{"formula": "thermal ALD of Ru on Ru(0001) from Ru(MeCp)2, then O2", "case": "doses: 10 Pa for 2 s then 100 Pa for 10 s, with 5 s purges", "xc": "a mean-field microkinetic model on r2SCAN+rVV10//rev-vdW-DF2 (worse than guessing on published processes)", "remark": "this model missed its lab check; the model has no sink for the precursor's carbon, so any that stays limits growth; self-limited growth", "net Ru growth per cycle at 400 °C [atoms/nm²]": 1.7}